1. Al3In2Sb5 [I-4m2], (1 0 0) surface plane, 8.9 Å thick film: AM05 ionization energy 4.6 eV